Calculated properties

r2SCAN predicts that orthorhombic Pt$_{2}$LaCa$_{3}$ (Pmc2$_{1}$) has an ε″ (interband, 3 eV) of 5.0 and an ε″ (interband, 5 eV) of 7.4.

r2SCAN predicts that SrPd2InSn (P21/m) has an ε″ (interband, 0.5 eV) of 68, an ε″ (interband, 0.75 eV) of 47, an ε″ (interband, 1 eV) of 31, an ε″ (interband, 1.25 eV) of 24, an ε″ (interband, 1.5 eV) of 15 and an ε″ (interband, 2 eV) of 8.7.

r2SCAN predicts that Zn2InGa5 (Immm) has an ε″ (interband, 3 eV) of 9.3 and an ε″ (interband, 5 eV) of 1.9.

r2SCAN gives cubic Mn$_{4}$TaMg (F$\bar{4}$3m) an ε″ (interband, 0.5 eV) of 73, an ε″ (interband, 0.75 eV) of 64, an ε″ (interband, 1 eV) of 56, an ε″ (interband, 1.25 eV) of 48, an ε″ (interband, 1.5 eV) of 40 and an ε″ (interband, 2 eV) of 29.

r2SCAN predicts that tetragonal Pd$_{9}$Mg$_{2}$Te (P4/mmm) has an ε″ (interband, 0.5 eV) of 87, an ε″ (interband, 0.75 eV) of 54, an ε″ (interband, 1 eV) of 42, an ε″ (interband, 1.25 eV) of 34, an ε″ (interband, 1.5 eV) of 30 and an ε″ (interband, 2 eV) of 23.

r2SCAN predicts that trigonal Pa$_{2}$H$_{2}$SeS (P$\bar{3}$m1) has an ε″ (interband, 3 eV) of 3.9 and an ε″ (interband, 5 eV) of 9.0.

r2SCAN gives orthorhombic Ga$_{2}$Zn$_{5}$Ca (Immm) an ε″ (interband, 3 eV) of 21 and an ε″ (interband, 5 eV) of 4.9.

r2SCAN gives tetragonal InPdRh$_{2}$B (P4/mmm) an ε″ (interband, 3 eV) of 10 and an ε″ (interband, 5 eV) of 9.2.

r2SCAN gives monoclinic BiAu$_{6}$PtBa$_{2}$ (C2/m) an ε″ (interband, 3 eV) of 8.8 and an ε″ (interband, 5 eV) of 5.0.

r2SCAN gives SrCu2GeP (I4mm) an ε″ (interband, 3 eV) of 13 and an ε″ (interband, 5 eV) of 8.2.

r2SCAN predicts that ZnIn2 (I4/mcm) has an ε″ (interband, 3 eV) of 4.5 and an ε″ (interband, 5 eV) of 0.92.

r2SCAN gives orthorhombic CuIr$_{2}$Ti$_{3}$ (Cmmm) an ε″ (interband, 0.5 eV) of 45, an ε″ (interband, 0.75 eV) of 40, an ε″ (interband, 1 eV) of 39, an ε″ (interband, 1.25 eV) of 40, an ε″ (interband, 1.5 eV) of 33 and an ε″ (interband, 2 eV) of 20.

r2SCAN predicts that monoclinic TiHf$_{5}$C$_{6}$ (C2/m) has an ε″ (interband, 0.5 eV) of 26, an ε″ (interband, 0.75 eV) of 32, an ε″ (interband, 1 eV) of 25, an ε″ (interband, 1.25 eV) of 20, an ε″ (interband, 1.5 eV) of 17 and an ε″ (interband, 2 eV) of 15.

r2SCAN predicts that tetragonal Ga$_{2}$CoHf (I4mm) has an ε″ (interband, 3 eV) of 20 and an ε″ (interband, 5 eV) of 12.

r2SCAN gives BaMg2Zn2Ge2 (R-3m) an ε″ (interband, 0.5 eV) of 5.3, an ε″ (interband, 0.75 eV) of 20, an ε″ (interband, 1 eV) of 16, an ε″ (interband, 1.25 eV) of 20, an ε″ (interband, 1.5 eV) of 24 and an ε″ (interband, 2 eV) of 22.

r2SCAN gives orthorhombic Cu$_{6}$Ni$_{6}$La (Immm) an ε″ (interband, 3 eV) of 14 and an ε″ (interband, 5 eV) of 7.2.

r2SCAN gives rhombohedral Mo$_{5}$Ti$_{2}$ (R$\bar{3}$m) an ε″ (interband, 0.5 eV) of 105, an ε″ (interband, 0.75 eV) of 68, an ε″ (interband, 1 eV) of 51, an ε″ (interband, 1.25 eV) of 51, an ε″ (interband, 1.5 eV) of 41 and an ε″ (interband, 2 eV) of 30.

r2SCAN gives rhombohedral In$_{12}$Ir$_{6}$Ba (R$\bar{3}$m) an ε″ (interband, 3 eV) of 11 and an ε″ (interband, 5 eV) of 8.0.

r2SCAN predicts that trigonal Rh$_{3}$Si$_{2}$ (P$\bar{3}$m1) has an ε″ (interband, 0.5 eV) of 29, an ε″ (interband, 0.75 eV) of 20, an ε″ (interband, 1 eV) of 18, an ε″ (interband, 1.25 eV) of 18, an ε″ (interband, 1.5 eV) of 19 and an ε″ (interband, 2 eV) of 18.

r2SCAN gives tetragonal Au$_{4}$Mg$_{4}$Ba$_{5}$ (I4/m) an ε″ (interband, 3 eV) of 5.6 and an ε″ (interband, 5 eV) of 4.8.

r2SCAN predicts that orthorhombic In$_{2}$Ag$_{3}$La (Cmmm) has an ε″ (interband, 0.5 eV) of 41, an ε″ (interband, 0.75 eV) of 37, an ε″ (interband, 1 eV) of 23, an ε″ (interband, 1.25 eV) of 23, an ε″ (interband, 1.5 eV) of 26 and an ε″ (interband, 2 eV) of 16.

r2SCAN predicts that rhombohedral ZnPt$_{2}$Ca (R$\bar{3}$m) has an ε″ (interband, 0.5 eV) of 82, an ε″ (interband, 0.75 eV) of 53, an ε″ (interband, 1 eV) of 39, an ε″ (interband, 1.25 eV) of 25, an ε″ (interband, 1.5 eV) of 19 and an ε″ (interband, 2 eV) of 17.

r2SCAN gives tetragonal Co$_{3}$MoTi$_{4}$ (P4/mmm) an ε″ (interband, 0.5 eV) of 61, an ε″ (interband, 0.75 eV) of 42, an ε″ (interband, 1 eV) of 27, an ε″ (interband, 1.25 eV) of 26, an ε″ (interband, 1.5 eV) of 27 and an ε″ (interband, 2 eV) of 23.

r2SCAN+rVV10 gives tetragonal TmTe$_{2}$ (P4/nmm) an ε″ (interband, 0.5 eV) of 4.6, an ε″ (interband, 0.75 eV) of 1.5, an ε″ (interband, 1 eV) of 1.1, an ε″ (interband, 1.25 eV) of 1.8, an ε″ (interband, 1.5 eV) of 2.6 and an ε″ (interband, 2 eV) of 3.8.